Formula; Space group; Case; Method; Remark; Result; experiment
MgZn2O3; Cmc2_1, No. 36; (110) face, 9.7 Å thin film; DFT-PBE; -; CBM depth below vacuum 3.84 eV; -
Sn6TeSSe10; -; sheet; PBEsol+D3(BJ); doubtful; electron effective mass m* 0.31 mₑ; -
δ-TiN; -; In atom occupying a Ti lattice site (InTi), 1 out of 16; DFT (LDA); -; DOS within ~0.4 eV of E_F 0.387 states/eV per atom; -
Ga2Al3As5; R3m; (11-20) surface, 8.1 Å film; LAK; -; CBM depth below vacuum 3.92 eV; -
ZrSiC2; P3m1, No. 156; neutral missing C atom (VC) (site 3 of 6), 36 atoms/cell; r2SCAN+rVV10; doubtful: the moment doesn't fit the electron count, so bands are partly filled on this k-mesh; "total spin moment m_s of the cell 1.625 μB; max. atomic spin moment m_s 0.141 μB"; -
Li2HfWO6; R3, No. 146; Sc atom occupying a Hf lattice site (ScHf), 1 out of 4; PW91; -; "calculated widest gap in the density of states around E_F 2.850 eV; calculated highest occupied to lowest unoccupied eigenvalue gap 0.000 eV"; -
LaYO3; R32, No. 155; (10-10) face, 3.5 Å thin film; HSE06@PBE; -; calculated bandgap 4.58 eV; -
LaCo2B2; I4/mmm, No. 139; (100) face, 5.3 Å thin film; MACE-MPA-0 (machine-learned potential); -; E_surf 1.98 J m⁻²; -
tetragonal TiH2; -; (101) face, 7.6 Å thin film; DFT (LDA); -; DOS within ~0.2 eV of E_F 0.602 states/eV per atom; -
As2Se3; C2/m, No. 12; nanosheet, 2-layer; DFT (LDA); -; CBM depth below vacuum 4.73 eV; -
YScN2; C2/m, No. 12; (010) face, 6.6 Å thin film; DFT (LDA); -; valence band maximum below the vacuum level 2.97 eV; -
wurtzite ZnSe; P6_3mc, No. 186; (10-10) face, 3.4 Å thin film; DFT-PBE; -; CBM depth below vacuum 3.34 eV; ZnSe (F-43m): electron affinity 4.09 eV (300 K)
In3Ga2; I4/mmm, No. 139; Sn atom occupying an In lattice site (SnIn) (12-fold site), 1 out of 15; PET-OMAD-S (machine-learned potential); -; energy of substitution 0.04 eV; -
CoPt2NiSi2; R3m, No. 160; -; MACE-MPA-0 (machine-learned potential); -; softest optical mode frequency at q = 0 (negative if unstable) 88.91 cm-1; -
WC-type CrC; -; (11-20) face, 8.0 Å thin film; DFT-PBEsol; doubtful; "average nearest-neighbor distance ⟨d_NN⟩ 1.958 Å; separation of the film's two opposite outermost atomic planes 6.515 Å; minimum atomic pair distance r_min 1.871 Å"; -
orthorhombic CrB; -; (001) face, 8.7 Å thin film; DFT-PBEsol; doubtful: it includes the strain energy of another functional's geometry; E_surf 4.37 J m⁻²; -
NaLiCu2O2; Immm; -; DFT-PBEsol; -; mean atomic volume 13.3 Å³/atom; -
B1 LiF; -; (001) face, 4.0 Å thin film; DFT-PBEsol; -; "average nearest-neighbor distance ⟨d_NN⟩ 1.977 Å; separation of the film's two opposite outermost atomic planes 2.054 Å; minimum atomic pair distance r_min 1.977 Å"; -
Al2B2PN3; Fmm2, No. 42; -; r2SCAN+D3(BJ); -; electron effective mass m* 0.32 mₑ; -
CuPt-ordered GaAlAs2; R3m, No. 160; neutral Ga on the As site (GaAs) (next to 1 Al and 3 Ga), vs. pure elements, 64 atoms/cell; DFT-r2SCAN; doubtful: it includes the strain energy of another functional's geometry; energy of formation 2.67 eV; -
AlGa3As4; Cm, No. 8; -; MACE-MPA-0 (machine-learned potential); -; ΔE_mix vs. P63mc GaAs and P63mc AlAs -1.346 meV per atom; -
zinc-blende GaP; F-43m; As substituting for P, 1 in 16; DFT-PBE; -; "length of lattice vector a 5.524 Å; average bond length at the dopant site (4 nearest neighbors) 2.458 Å; relative change in volume per atom 0.791 %"; -
HfTiVN3; Imm2, No. 44; (010) face, 8.7 Å thin film; DFT-PBE; -; work function Φ 2.85 eV; -
Mo; Im-3m; (111) surface, 5.4 Å film; DFT-PBE; -; work function Φ 4.00 eV; work function 4.3 eV (single crystal, (111) face, thermionic emission)